compound  symmetry  system  functional  remark  result  experiment
rock salt NbC  -  -  anisotropic Eliashberg theory in r2SCAN  -  superconducting transition temperature from anisotropic Eliashberg theory with the r2SCAN functional 16.8 K  superconducting temperature 11.1 K (B1 (NaCl type), 2% nonmetal vacancies)
tetragonal Sc4SbTe3  I4/mmm, tetragonal  -  r2SCAN+rVV10, harmonic  -  r2SCAN+vdW rms vibrational amplitude of Te per Cartesian direction at 298 K 0.0937 angstrom  -
cubic La3Sc5O12  Ia-3d, cubic  -  HSE06+D3  -  net spin moment 0.00 μ_B/atom  -
rhombohedral CdMn2SnO6  R3, rhombohedral  (0001) surface plane  r2SCAN meta-GGA  -  surface energy σ 0.83 J/m²  -
tetragonal PbBi2Nb2O9  -  (1 0 5) surface plane, alternative slab cut  r2SCAN meta-GGA  -  surface energy σ 0.95 J/m²  -
BaSr2Y2Cu2PtO10  Cm  -  r2SCAN+U  with a line 90% as strong at 321 cm⁻¹  position of the strongest IR band 493 cm^-1  -
half-Heusler MgCuBi  F-43m, cubic  -  r2SCAN meta-GGA  -  enthalpy of formation -0.15 eV/atom  -
ZrW4O12  I4/mmm  (310) surface  r2SCAN+rVV10  -  surface energy σ 1.31 J/m²  -